Calculated properties

Formula	Symmetry	Case	Functional	Remark	Result
ordered W0.5Mo0.5Te2	P-6m2	(0001)-plane biaxial strain: +3%, cell clamped out of plane	rev-vdW-DF2	-	lowest optical phonon at the zone centre (negative if imaginary) 20.66 cm⁻¹
S2 W1	P6_3/mmc	under biaxial strain of -2% in the (0001) plane	GFN1-xTB (tight binding)	-	lowest optical phonon at the zone centre (negative if imaginary) 23.76 cm⁻¹
Co1 Mn2 Ni2	I4mm	-	MACE-MPA-0 (machine-learned potential)	-	lowest optical phonon at the zone centre (negative if imaginary) 99.34 cm⁻¹
Ba1 O6 Pb1 Ti2	P4/mmm	-	PBEsol	-	lowest optical phonon at the zone centre (negative if imaginary) -147.5 cm⁻¹; mean electronic relative permittivity 7.540; long-wavelength refractive index (mean over directions) 2.746
Al3 As1 Ga3 N5	Cm	-	PET-OMat-S (machine-learned potential)	-	lowest optical phonon at the zone centre (negative if imaginary) 89.42 cm⁻¹
Ga2AlSb3	Imm2	-	PBE	-	lowest optical phonon at the zone centre (negative if imaginary) 57.66 cm⁻¹
MnFeCoNi	Pmmm	-	PBEsol	-	lowest optical phonon at the zone centre (negative if imaginary) 153.5 cm⁻¹
Bi1 S3 Sb1	-	2D sheet	WC	-	lowest optical phonon at the zone centre (negative if imaginary) 53.01 cm⁻¹
I6 K1 Pb2 Tl1	P4/mmm	-	MACE-MPA-0 (machine-learned potential)	-	lowest optical phonon at the zone centre (negative if imaginary) -42.31 cm⁻¹
L12 Ni3Ge	Pm-3m	-	PBE	-	lowest optical phonon at the zone centre (negative if imaginary) 159.2 cm⁻¹
Al1 Co1 Mn1 Si1	F-43m	uniaxial [111] strain of +0.75%	PET-OMat-S (machine-learned potential)	-	lowest optical phonon at the zone centre (negative if imaginary) 234.8 cm⁻¹
Sr2AgO6I	Fm-3m	-	PBEsol	-	lowest optical phonon at the zone centre (negative if imaginary) -180.3 cm⁻¹
B1 Ga2 N4 Y1	P3m1	-	r²SCAN	-	lowest optical phonon at the zone centre (negative if imaginary) -131.1 cm⁻¹; mean electronic relative permittivity 6.624
zinc-blende BP	-	under biaxial strain of +3% in the (001) plane	PBE	-	lowest optical phonon at the zone centre (negative if imaginary) 760.1 cm⁻¹
B4As3Sb	Cm	-2% biaxial strain in the (001) plane	PBEsol	-	lowest optical phonon at the zone centre (negative if imaginary) 110.4 cm⁻¹
ordered Sn0.125Si0.375Ge0.5	Pmm2	under biaxial strain of +2% in the (001) plane	r²SCAN	-	lowest optical phonon at the zone centre (negative if imaginary) 69.92 cm⁻¹
La2SSe2	P-6m2	-1.2% biaxial strain in the (10-10) plane	PET-MAD-S 1.6+D3(BJ) (machine-learned potential)	-	lowest optical phonon at the zone centre (negative if imaginary) -66.20 cm⁻¹
Al2 Lu1 O6 Y1	Pmma	-	SevenNet-0 (machine-learned potential)	-	lowest optical phonon at the zone centre (negative if imaginary) -125.5 cm⁻¹
Li2AuGa	F-43m	at 15 GPa	r²SCAN	-	lowest optical phonon at the zone centre (negative if imaginary) 183.0 cm⁻¹
Mo3 Re1 S8	Pmm2	-	GFN1-xTB (tight binding)	doubtful: it relaxed to a cell whose proportions differ from the given one's by over 8%	lowest optical phonon at the zone centre (negative if imaginary) 18.29 cm⁻¹
ordered LiMg0.5Cd0.5	Fm-3m	-	PBE	-	lowest optical phonon at the zone centre (negative if imaginary) 129.9 cm⁻¹
O3 Sr1 Zr1	P4mm	-	PBEsol	-	lowest optical phonon at the zone centre (negative if imaginary) 61.52 cm⁻¹; mean electronic relative permittivity 4.561; long-wavelength refractive index (mean over directions) 2.136; birefringence (extraordinary less ordinary index) -0.019
In1 Te1	C2/m	-	LDA	-	lowest optical phonon at the zone centre (negative if imaginary) 48.07 cm⁻¹
CdI2-type FeBr2	-	-	rev-vdW-DF2	-	lowest optical phonon at the zone centre (negative if imaginary) 91.94 cm⁻¹
Cu1 Ni1 Zn2	Pmmm	under biaxial strain of +2.4% in the (010) plane	PBE	-	lowest optical phonon at the zone centre (negative if imaginary) 136.2 cm⁻¹
C2 Mg2 O3 Se3	C2	-	SevenNet-l3i5 (machine-learned potential)	-	lowest optical phonon at the zone centre (negative if imaginary) 43.63 cm⁻¹
WMoS2Se2	P3m1	-	r2SCAN+rVV10	-	lowest optical phonon at the zone centre (negative if imaginary) 16.11 cm⁻¹
As3 Ga7 P4	R3	(0001)-plane biaxial strain: +1%, cell clamped out of plane	PBEsol	-	lowest optical phonon at the zone centre (negative if imaginary) 85.81 cm⁻¹
Ga1 Nb1 Ni2	P4/mmm	-	PET-OMat-S (machine-learned potential)	-	lowest optical phonon at the zone centre (negative if imaginary) 139.1 cm⁻¹
Ag2 Si2 Sr1	I4/mmm	-	r²SCAN	-	lowest optical phonon at the zone centre (negative if imaginary) 86.62 cm⁻¹
WC-type VN	-	-	PET-MAD-S 1.6 (machine-learned potential)	-	lowest optical phonon at the zone centre (negative if imaginary) 576.1 cm⁻¹
ScHO2	Cmc21	at 2 GPa	r2SCAN+D3(BJ)	-	lowest optical phonon at the zone centre (negative if imaginary) 171.7 cm⁻¹